DFT results

We ran DFT (r2SCAN) on a neutral Mg-on-In antisite (next to 4 In and 8 Mg) in Mg4In3Ga2 [C2/m] (36-atom cell) and found that its mean outward shift of the defect site's first shell of neighbours is -0.018 Å and its largest shift of a host atom is 0.119 Å.
When a neutral nickel antisite on the manganese site in Ca$_{3}$MnNiO$_{6}$ [#167] (calculated in a cell of 44 atoms) is calculated with DFT (r2SCAN) (remark: not the ground state), the mean outward shift of the defect site's first shell of neighbours is -0.021 Å and the largest shift of a host atom is 0.025 Å.
When a neutral tin vacancy defect in V$_{6}$SnGe [#200] (calculated in a cell of 32 atoms) is calculated with DFT (r2SCAN), the mean outward shift of the defect site's first shell of neighbours is -0.097 Å and the largest shift of a host atom is 0.097 Å.
We ran DFT (r2SCAN) on a neutral Ge vacancy in Li2ZnGeO4 [Pmn21] (32-atom cell) and found that its mean outward shift of the defect site's first shell of neighbours is 0.327 Å and its largest shift of a host atom is 0.371 Å.
When a neutral thorium vacancy defect in C15 ThOs$_{2}$ (calculated in a cell of 24 atoms) is calculated with DFT (r2SCAN), the mean outward shift of the defect site's first shell of neighbours is -0.078 Å and the largest shift of a host atom is 0.280 Å.
We ran DFT (r2SCAN) on a neutral W vacancy (site 1 of 8) in W11Mo5 [Pm] (32-atom cell) and found that its mean outward shift of the defect site's first shell of neighbours is -0.024 Å and its largest shift of a host atom is 0.028 Å.
We ran DFT (r2SCAN) on a neutral nickel antisite on the gold site in ScNi$_{4}$Au [#216] (calculated in a cell of 24 atoms) and found that its mean outward shift of the defect site's first shell of neighbours is -0.035 Å and its largest shift of a host atom is 0.038 Å.
We ran DFT (r2SCAN) on a neutral silicon vacancy defect (site 5 of 7) in Si$_{7}$C$_{4}$Ge$_{3}$ [#1] (calculated in a cell of 28 atoms) (remark: doubtful: the result may have an error that comes from the set-up or the analysis) and found that its mean outward shift of the defect site's first shell of neighbours is 0.037 Å.
When a neutral Ru-on-W antisite (site 3 of 3) in Ta6W5Ru [Immm] (24-atom cell) is calculated with DFT (r2SCAN), the mean outward shift of the defect site's first shell of neighbours is -0.005 Å and the largest shift of a host atom is 0.015 Å.
We ran r²SCAN+D3(BJ) on a neutral W vacancy (next to 5 S and 1 Se) in W2V2S7Se [Cm] (24-atom cell) and found that its mean outward shift of the defect site's first shell of neighbours is 0.015 Å and its largest shift of a host atom is 0.475 Å.
When a neutral barium vacancy defect (10-fold site) in Ba$_{2}$Cd$_{2}$Sb$_{3}$ [#12] (calculated in a cell of 28 atoms) is calculated with DFT (r2SCAN), the mean outward shift of the defect site's first shell of neighbours is -0.011 Å and the largest shift of a host atom is 0.153 Å.
We ran DFT (r2SCAN) on a neutral Ru vacancy in Ti5Ru2C3 [R-3m] (40-atom cell) and found that its mean outward shift of the defect site's first shell of neighbours is -0.009 Å and its largest shift of a host atom is 0.083 Å.
When a neutral iridium vacancy defect (site 2 of 2) in WRuIr$_{2}$O$_{8}$ [#35] (calculated in a cell of 24 atoms) is calculated with DFT (r2SCAN), the mean outward shift of the defect site's first shell of neighbours is 0.144 Å and the largest shift of a host atom is 0.270 Å.
When a neutral selenium vacancy defect (4-fold site) in KHSe$_{3}$ [#2] (calculated in a cell of 30 atoms) is calculated with DFT (PBEsol), the mean outward shift of the defect site's first shell of neighbours is -0.623 Å and the largest shift of a host atom is 2.162 Å.
We ran DFT (r2SCAN) on a neutral potassium vacancy defect in K$_{2}$B$_{2}$Se$_{7}$ [#2] (calculated in a cell of 44 atoms) and found that its mean outward shift of the defect site's first shell of neighbours is -0.020 Å and its largest shift of a host atom is 0.227 Å.
We ran DFT (r2SCAN) on a neutral silver vacancy defect (next to 4 Ag, 4 Au and 4 Mg) in Mg$_{2}$Au$_{3}$Ag$_{4}$ [#12] (calculated in a cell of 36 atoms) and found that its mean outward shift of the defect site's first shell of neighbours is -0.044 Å and its largest shift of a host atom is 0.090 Å.